Q: What does r2SCAN give for zincblende cadmium oxide (remark: doubtful: it includes the strain energy of another functional's geometry)?
A: The formation energy is -1.16 eV/atom.
In the lab, CdO (NaCl structure, Fm-3m) shows a formation enthalpy of -61 kcal/mol.